Simulation summary

- Co0.77P0.16Hf0.07 glass: DFT-r2SCAN (remark: a learned potential made the glass) density 9.040 g/cm³, mean coordination 12.1, mean bond length 2.533 Å, formation energy -0.158 eV/atom
- amorphous zirconium hafnium yttrium oxynitride (Zr0.61Hf0.2Y0.19O0.762N0.762): r2SCAN+rVV10 (remark: a learned potential made the glass) density 6.297 g/cm³, Young's modulus 140 GPa, mean coordination of the cations 5.78, mean bond length 2.185 Å, formation energy -2.67 eV/atom
- amorphous Ta0.74Ti0.26Ox: r2SCAN+rVV10 (remark: a learned potential made the glass) density 6.852 g/cm³, Young's modulus 98.3 GPa, mean coordination of the cations 5.65, mean bond length 1.952 Å, formation energy -3.09 eV/atom
- amorphous Si65Al29Y6 oxynitride with 20% N: a learned potential density 2.742 g/cm³, number density 76.65 atoms/nm³, mean coordination of the cations 4.205